trigonal iron platinum fluoride (FePtF6) (P-31c); DFT (PBEsol); formation energy from the elements -1.6 eV atom⁻¹
tetragonal intermetallic W2MnRu3 (P4/mmm); mBEEF (remark: not the ground state; doubtful: it includes the strain energy of another functional's geometry); formation energy from the elements 0.1 eV atom⁻¹
orthorhombic SnAu2S2Se (Cmc21); PET-OMAD-S+D3(BJ) (machine-learned potential); formation energy from the elements -0.1 eV atom⁻¹
orthorhombic gadolinium cobalt lead silicide (GdCoPbSi2) (Ama2); PET-OMat-S (machine-learned potential); formation energy from the elements -0.3 eV atom⁻¹
tetragonal intermetallic Ti4Mn (I4/m); BEEF-vdW (remark: doubtful: it includes the strain energy of another functional's geometry); formation energy from the elements -0.1 eV atom⁻¹
V3Pt (Pm-3m); rMS-RPBEl; formation energy from the elements -0.3 eV atom⁻¹
HfV3Pb2C2 (P3m1); RPA@r2SCAN; formation energy from the elements -0.3 eV atom⁻¹
SrNiCu4 (P-6m2); DFT (PBEsol); formation energy from the elements -0.1 eV atom⁻¹
orthorhombic Cu3MnTe2Se2 (Cmm2); SevenNet-l3i5 (machine-learned potential); formation energy from the elements -0.2 eV atom⁻¹
tetragonal intermetallic MoCo2Cu (I4/mmm); RPA@r2SCAN (remark: doubtful: it includes the strain energy of another functional's geometry); formation energy from the elements 0.2 eV atom⁻¹
Rb5AgO2Te (P4/mmm); DFT (PBEsol); formation energy from the elements -1.0 eV atom⁻¹
trigonal Al3As2Sb (P31m); SOGGA11 (remark: doubtful: it includes the strain energy of another functional's geometry); formation energy from the elements -0.5 eV atom⁻¹